Pt3Cu2Ge (space group Cmmm), on the lattice of Ni3Cu2Ge by PBEsol => theoretical band gap 0.00 eV